formula  symmetry  system  functional  remark  result
Cd1 Cl3 F1 Rb2  Immm  -  GGA-PBEsol  -  harmonic mean of the directional hole effective masses 1.046 mₑ; Voigt–Reuss–Hill shear modulus 10.24 GPa; VRH-averaged elastic modulus E 27.19 GPa; ν (Hill average) 0.328; v_L (polycrystal) 3.336 km s⁻¹
HfS2  R-3m  sheet, 1 layer  LDA  -  harmonic mean of the directional hole effective masses 0.224 mₑ
Al5 As4 In1 Sb2  Pm  -  GGA-PBEsol  -  harmonic mean of the directional hole effective masses 0.174 mₑ; mixing enthalpy with respect to Pm InAl₅Sb₆ and Pm InAl₅As₆ 33.57 meV per atom
F1 Lu1 O1  R-3m  -  GGA-PBEsol  doubtful  harmonic mean of the directional hole effective masses 1.469 mₑ
Br4 Cs1 In1 K2  I4/mmm  -  r²SCAN  -  harmonic mean of the directional hole effective masses 0.511 mₑ; Voigt–Reuss–Hill shear modulus 6.51 GPa; VRH-averaged elastic modulus E 17.11 GPa; single-crystal elastic constant C11 35.31 GPa; single-crystal elastic constant C12 4.54 GPa; single-crystal elastic constant C13 5.27 GPa
As1 Bi1 Ca2 Cd1  Cmc2₁  -  r²SCAN  -  harmonic mean of the directional hole effective masses 0.303 mₑ
GaAl4P4As  Imm2  -  TASK  -  harmonic mean of the directional hole effective masses 0.391 mₑ
Br1 Cl2 Cs1  P6₃/mmc  -  r²SCAN  doubtful  harmonic mean of the directional hole effective masses 2.329 mₑ
Hg1 In3 P3 S3 Zn2  Cm  -  GGA-PBEsol  -  harmonic mean of the directional hole effective masses 0.171 mₑ; mixing enthalpy with respect to R3m HgInPS and R3m ZnInPS -5.407 meV per atom
rutile HfO₂  -  -  r²SCAN  -  harmonic mean of the directional hole effective masses 1.927 mₑ
Cs4 S1 Se2 Te3  P1  -  r²SCAN  doubtful  harmonic mean of the directional hole effective masses 2.159 mₑ
Mg1 Sb4 Sr4 Zn1  Cm  -  SOGGA  -  harmonic mean of the directional hole effective masses 0.317 mₑ; mixing enthalpy with respect to Cmc21 Sr₂MgSb₂ and Cmc21 Sr₂ZnSb₂ 4.073 meV per atom
Hg1 Mg3 Se4  Cm  -  r²SCAN  -  harmonic mean of the directional hole effective masses 0.342 mₑ
Li3BrI2  Imm2  -  r2SCAN+rVV10  doubtful  harmonic mean of the directional hole effective masses 1.182 mₑ
H2 I1 La1  P-3m1  sheet, layer count 1  HSE06+D3  doubtful: two programs disagree under rVV10  harmonic mean of the directional hole effective masses 0.960 mₑ
Cd4MgHgZn2Te8  Imm2  -  r²SCAN  -  harmonic mean of the directional hole effective masses 0.255 mₑ; mixing enthalpy with respect to Amm2 Cd₂HgZnTe₄ and Amm2 Cd₂MgZnTe₄ 0.620 meV per atom